Calculations on P42/nmc tetragonal Hf$_{0.5}$Zr$_{0.5}$O$_2$, Sr on 6.25% of cation sites, compensating O vacancies on 3.12% of O sites (coherent with the (111) plane of the polar phase at +2% biaxial strain, in its own most stable orientation, one SQS supercell (Hf$_{15}$Zr$_{15}$Sr$_2$O$_{62}$)) with r²SCAN+rVV10 (remark: the tetragonal cell is distorted, and is tetragonal only on average) yield a d$_{mean}$(Sr), bond length of 2.485 Å, a Hf effective coordination number of 6.5 and a d$_{mean}$(Hf), bond length of 2.130 Å.